DFT results

SevenNet-l3i5 (machine-learned potential) run on monoclinic Sr3CaAu2O4Cl2 (#6) finished: energy of mixing from Ca2AuO2Cl and Sr2AuO2Cl in the R-3m structure = 6.967 meV/atom